Computed values

a-In-Ga-O (cation ratio In:Ga = 2:1), O atom (bonded to 2 In and 2 Ga at 1.93 to 2.20 Å), melt-quench model no. 5, without defects by LAK on r2SCAN geometries (remark: such values missed their lab check; a learned potential made the glass) => ¹⁷O C_Q 1.38 MHz